TASK run on Si dangling bond with two C back-bonds and one N back-bond near the nitridated SiO2/4H-SiC(11-20) interface, Δz = 0.7 Å into 4H-SiC from interface 2 (remark: one site in one model; shallow levels aren't counted) finished: lowest-formation-energy charge state with the Fermi level at the valence band edge of 4H-SiC = 1 e, q(E_F = E_C), 4H-SiC = -1 e